Computed values

crystal; case; functional; remark; trap energy ET − EV for the 0/-1 transition, with respect to the a-In2O3 valence band [eV]
interstitial H near the interface of amorphous HfO2 on amorphous In2O3; 6.8 Å into the amorphous In2O3 from interface 2, bonded to 1 O at charge +1, bonded to 2 In at charge -1; HISS; "one site in one model; a metastable level in HSE06; not converged with the cell's size; its depth differs with its charge; the same calculation in HSE06 missed its lab check"; 2.43